[PET-OMAD-S (machine-learned potential)] Al2IrRh (space group P4/mmm) (remark: without LO-TO splitting): ω_max(Γ) = 410 1/cm